Computed values

hexagonal GaTe (P63/mmc) by DFT-r2SCAN => E_form -0.44 eV per atom [expt.: GaTe (C2/m): formation enthalpy -78 kJ/mol (298 K, calorimetry)]
Li4Mg5Zn16Se21Cl4 (I-4m2) by DFT-HSE06 => theoretical Eg 2.70 eV
Cr2 O12 Ti1 Zr2 (#60) by DFT-r2SCAN => V/N 17.1 Å³ per atom
Cd1 F2 H6 N2 (#5) by DFT-HSE06 => theoretical direct gap Eg^dir 6.35 eV
Ba1 Bi2 Ga6 Rh8 (#123) by DFT-r2SCAN => mass density 10.08 g/cm^3, energy relative to competing phases 4 meV atom⁻¹, E_coh per atom 4.62 eV per atom, D(EF) 0.29 per eV per atom
Ag1 Cu1 Sn1 Te3 (#11), (001)-oriented surface by r²SCAN+rVV10 => specific surface energy 0.29 J m-2
Ac1 Al4 (#139) by DFT-PBEsol => net magnetic moment μ 0.00 μ_B/atom
Gd1 Hf1 Mg1 O6 Rb3 (#188) by r²SCANh (remark: the magnetic order is undecided) => net magnetic moment μ 0.58 μ_B/atom
Ir2 Mg1 S4 (#227) by DFT-r2SCAN => E_form -0.81 eV per atom
Bi1 Ca1 Mo1 Na1 O6 (#4) by DFT-r2SCAN => V/N 16.3 Å³ per atom
Al2 Li1 N6 Ta1 W2 (#63) by DD-RSH-CAM with spin-orbit coupling => theoretical Eg 1.10 eV
Cu3 Li1 (#221) by DFT-r2SCAN => K0 108 GPa